Sc2Ni2O7 in Fd-3m, valence-band holes / r2SCAN+U+SOC (remark: The undoped crystal's own electrons and holes change the coefficient by 10 μV/K or more up to 10¹⁹ per cm³ at 900 K, and the second set's often at heavier doping and lower temperature too. Those values hang on the gap, and on giving electrons and holes the same relaxation time. HSE06 gives these bands a gap of 1.99 eV) / thermoelectric power at 600 K and a carrier density of 1e+18 cm⁻³ 770 μV K⁻¹ / thermoelectric power at 600 K and a carrier density of 1e+19 cm⁻³ 574 μV K⁻¹ / thermoelectric power at 600 K and a carrier density of 1e+20 cm⁻³ 376 μV K⁻¹ / thermoelectric power at 600 K and a carrier density of 1e+21 cm⁻³ 186 μV K⁻¹
SrBi2O7B2 in P63/m / r2SCAN and r2SCAN+rVV10 / total (electronic + ionic) dielectric constant 23.8
Cu2InAlSe2S2 in C2 / r2SCAN meta-GGA / constant-volume specific heat (Cv, 298 K) 0.372 kJ/(kg K)
In2AlAsSe3 in Cm, holes / r2SCAN+SOC (remark: The undoped crystal's own electrons and holes change the coefficient by 10 μV/K or more up to 10¹⁸ per cm³ at 900 K, and the second set's often at heavier doping and lower temperature too. Those values hang on the gap, and on giving electrons and holes the same relaxation time. r2SCAN usually makes a gap too narrow. HSE06 gives these bands a gap of 1.36 eV) / thermoelectric power at 300 K and a carrier density of 1e+18 cm⁻³ 588 μV K⁻¹ / thermoelectric power at 300 K and a carrier density of 1e+19 cm⁻³ 390 μV K⁻¹ / thermoelectric power at 300 K and a carrier density of 1e+20 cm⁻³ 195 μV K⁻¹ / thermoelectric power at 300 K and a carrier density of 1e+21 cm⁻³ 38 μV K⁻¹
NbAu3Te2Se2 in Cmm2, negative charge carriers (e⁻) / r2SCAN+SOC (remark: The undoped crystal's own electrons and holes change the coefficient by 10 μV/K or more up to 10¹⁸ per cm³ at 900 K, and the second set's often at heavier doping and lower temperature too. Those values hang on the gap, and on giving electrons and holes the same relaxation time. r2SCAN usually makes a gap too narrow. HSE06 gives these bands a gap of 1.46 eV) / thermoelectric power at 600 K and a carrier density of 1e+18 cm⁻³ -643 μV K⁻¹ / thermoelectric power at 600 K and a carrier density of 1e+19 cm⁻³ -448 μV K⁻¹ / thermoelectric power at 600 K and a carrier density of 1e+20 cm⁻³ -273 μV K⁻¹ / thermoelectric power at 600 K and a carrier density of 1e+21 cm⁻³ -135 μV K⁻¹
CsNa2Be6B5O15 in C2, negative charge carriers (e⁻) / r2SCAN+SOC / thermoelectric power at 300 K and a carrier density of 1e+18 cm⁻³ -423 μV K⁻¹ / thermoelectric power at 300 K and a carrier density of 1e+19 cm⁻³ -230 μV K⁻¹ / thermoelectric power at 300 K and a carrier density of 1e+20 cm⁻³ -78 μV K⁻¹
Ag2VO8P2 in P21/c / r2SCAN+U (remark: without LO-TO splitting) / highest Γ-point phonon frequency 1180 1/cm
Zr5CSb3 in P63/mcm / r2SCAN meta-GGA / ΔSC 0.77 meV / superconducting gap spread 50 % / London magnetic penetration depth 120 nm / coherence length 38 nm / γ (with electron-phonon mass enhancement) 24 mJ/(K² mol of formula units) / total density of states at EF (spin up + spin down) 0.66 per eV per atom